First-principles data

[r²SCAN+rVV10] Tl₃BH₄Br₂ (space group P3m1, no. 156): density = 5.98 g/cm³, energy above competing phases = 22 meV/atom, cohesive energy = 2.98 eV/atom
[rev-vdW-DF2] LuAsOI (space group P-3m1): density = 6.97 g/cm³, energy above competing phases = 65 meV/atom
[DFT (r2SCAN)] Sn₂Mg₂Li (space group I4/mmm, no. 139): density = 4.23 g/cm³, cohesive energy = 2.46 eV/atom, states at Fermi level = 0.285 per eV per atom
[r²SCAN+rVV10] LiKTe (space group P4/nmm, no. 129): density = 3.25 g/cm³, energy above competing phases = -68 meV/atom, cohesive energy = 2.94 eV/atom
[DFT (r2SCAN)] Na2AgP (space group Cmcm): density = 3.57 g/cm³, energy above competing phases = -66 meV/atom
[r²SCAN+rVV10] Cs₂TeS₂ (space group Imm2, no. 44): density = 4.34 g/cm³, energy above competing phases = 28 meV/atom, cohesive energy = 3.06 eV/atom
[DFT (r2SCAN)] LaY (space group P63/mmc): density = 5.44 g/cm³
[DFT (r2SCAN)] Zn₂PdRh (space group Fm3̄m, no. 225): density = 10.43 g/cm³, cohesive energy = 3.68 eV/atom, states at Fermi level = 0.237 per eV per atom
[DFT (r2SCAN)] ZrGeSb (space group P4/nmm): density = 7.45 g/cm³, states at Fermi level = 0.32 per eV per atom
[DFT (r2SCAN)] Mg2Tl (space group Pnma): density = 6.11 g/cm³, energy above competing phases = -2 meV/atom, cohesive energy = 1.89 eV/atom, states at Fermi level = 0.34 per eV per atom [lab value: Mg2Tl (Fe2P type, P-62m): density 6.05 g/cm³ (powder, X-ray density)]
[DFT (r2SCAN)] CuIn6 (space group P4/mmm): density = 7.42 g/cm³, cohesive energy = 2.60 eV/atom, states at Fermi level = 0.434 per eV per atom
[r²SCAN+D4] ZnLaGeI (space group P3̄m1, no. 164): density = 5.72 g/cm³, energy above competing phases = 21 meV/atom